First-principles data

WRuIr2 (space group Pmm2)
functional: GGA-PBEsol
volume: 14.2 Å³/atom

tetragonal PtNiFe6 (space group P4/mmm), 1/1 superlattice
functional: PET-OMat-S (machine-learned potential)
remark: doubtful: it relaxed to a cell whose proportions differ from the given one's by over 8%
volume: 12.3 Å³/atom